Compound; Space group; System; Theory; Remark; Formation energy from the elements [eV/atom]
Ca2CoNi3; C2/m; -; r²SCAN; -; -0.03
Li3AsSSe3; Amm2; Cm ordering, 42% unlike pairs; GGA-PBEsol; -; -0.57
Hg3RbK2Bi2; P3m1; -; HSE; doubtful: it includes the strain energy of another functional's geometry; -0.23
Ti2MoAl3; Cmmm; -; mBEEF; -; -0.38
Cd5MgSe4Te2; P3m1; -; PET-OMat-S+D3(BJ) (machine-learned potential); -; -0.58
Os2PO5; I41/amd; -; GGA-PBEsol; -; -0.92
lutetium chromium aluminum oxide (LuCr2AlO6); R3; -; HSE; -; -2.82
hafnium tin silicide (Hf6SnSi); Pm-3; -; r²SCAN; -; -0.22
CaSiSe3; Pm-3m; -; GAM; -; -0.24
Zr3TeS5; P31m; -; PET-OMAD-S+D3(BJ) (machine-learned potential); -; -1.55
AlB2N2P; P3m1; -; PET-OMAD-S (machine-learned potential); -; -0.69
cadmium zinc oxide (CdZn4O5); I4/mmm; -; vdW-DF-C09; doubtful: it includes the strain energy of another functional's geometry; -1.61